Simulation summary

According to DFT-HSE06, K2Ge2F4ICl in Pm (remark: doubtful: it includes the strain energy of another functional's geometry) has an energy of mixing ΔE_mix (reference states: KGeF₂Cl and KGeF₂I, both in space group P21/m) of 9.823 meV atom⁻¹.